Within BEEF-vdW on rescaled rev-vdW-DF2 geometries, atomic P on the Rh(100) surface (1.7 P atoms/nm², most stable site) (remark: the same calculation in rev-vdW-DF2 missed its lab check on pure metals) is found to have a phosphorus adsorption energy ΔE_ads referenced to PH3(g) − 3/2 H2(g) (negative values are exothermic) of -2.70 eV. rock-salt MgO with 2 Y in place of Mg and 1 vacant Mg site in a 16 f.u. cell (lowest-energy configuration found, zero stress, space group C2, pseudocubic axes with a ≤ b ≤ c) was studied in r2SCAN+rVV10 (remark: not checked against measurements), where its lattice parameter a equals 4.271 Å, its b-axis length equals 4.309 Å, its lattice constant c equals 4.309 Å, its formula-unit volume equals 19.82 Å^3 and its maximum deviation of the cell angles from 90° equals 0.5 degrees. A Si atom (bonded to 3 Si at 2.39 to 2.44 Å; 0.0 Å from the defect's centre; 0.2 Å into the Si from the Si/SiO2 interface at the channel's upper face) at a Si dangling bond (backed by three Si) (charge -1; 0.2 Å into the Si from the Si/SiO2 interface at the channel's upper face) in a stack of Hf0.5Zr0.5O2/SiO2 on Si(001) was studied in HSE06 (remark: one small model of the interface), where its ground-state IAO charge of Si equals -0.32 e. antimony interstitial in amorphous SiBCN with 8% hydrogen (EF = Eg/2 above the VBM) was studied in r²SCAN (remark: not checked against measurements; the glass is a bond-switching model; the guest binds to a flaw of the glass in some cells; an electronic state is unsure), where its most stable charge state equals 0.00 e. the oxidation of the Si-Si bond of SiH-Si by H2O2 with HF in water, at a corner of a ten-atom silicon cage capped with H as on a (111) face (cluster model) (extra explicit H2O: 3, etchant: 1 M and preassociated, oxidation: single-step) was studied in B3LYP-D4/C-PCM (remark: this method missed its lab check), where its Gibbs free energy increase at 25 °C between the two points that define the ωB97M-V barrier equals 129.9 kJ mol⁻¹. Within optB88-vdW//rev-vdW-DF2, an adlayer of EtCp on Al-terminated NiAl(100) (in-plane cell area 1.0 nm²) (remark: not checked against measurements) is found to have an adlayer formation energy per adsorbate at 1.0/nm², with gaseous CH4 and H2 as reference states of 4.58 eV, an adlayer formation energy per adsorbate at 2.0/nm², with gaseous CH4 and H2 as reference states of 4.66 eV, an adlayer formation energy per adsorbate at 3.0/nm², with gaseous CH4 and H2 as reference states of 4.87 eV and an adlayer formation energy per adsorbate at 4.0/nm², with gaseous CH4 and H2 as reference states of 5.56 eV. Within DD-r2SCAN, the Mg_Al defect in sapphire (Al2O3) (total magnetization (μB): 1 for q = 0, 0 for q = -1) is found to have a total mass-weighted distortion ΔQ (0/-1) of 1.72 amu^½ Å and a maximum ionic displacement between the 0 and -1 charge states of 0.17 Å. Within CCSD(T)//ωB97X-D3(BJ), gaseous ZnCpMe (name: (cyclopentadienyl)(methyl)zinc) (remark: not checked against measurements) is found to have a vertical ionization potential of 8.67 eV and an adiabatic IP (cation undergoes rearrangement) of 8.37 eV. Within r2SCAN+rVV10, Ru on Mg's site in Mg3CdTe4 in P-43m (an ordered alloy) is found to have a ruthenium Bader net charge at a total defect charge of +2 of 0.18 e, a ruthenium Bader net charge at a total defect charge of +1 of 0.22 e and a ruthenium Bader net charge at a total defect charge of -1 of 0.15 e. N on Si's site near the interface of pseudomorphic Si0.75Ge0.25 on Si(001) (3.7 Å into the Si from interface 1, at a site bonded to 4 Si) was studied in HSE06 (remark: one site in one model; shallow levels aren't counted), where its q(EF = E_VBM), Si0.75Ge0.25 equals 1 e and its lowest-energy charge state with the Fermi level at the Si0.75Ge0.25 CBM equals -1 e. Within HSE06 at r2SCAN's lattice, Ge_Zr-Si_Zr in m-ZrO2 (q = 0, point group C1) is found to have an average Si–O bond length over 4 bonds to the defect Si of 1.665 Å. Within DD-PBE0, an interstitial O2 molecule in amorphous Ga-Zn oxide (Ga:Zn = 5:1) (at a site beside a void where it rests at charge 0 as a triplet O2 molecule, with O bonded to no metal, and O bonded to no metal, Fermi level at the conduction band minimum, against O2 gas) (remark: a learned potential made the glass; not checked against measurements, and a related check on crystals missed; without dispersion; one site in one model) is found to have a formation energy at charge 0 of 1.18 eV, a formation energy at charge -1 of -0.58 eV and a formation energy at charge -2 of -1.97 eV.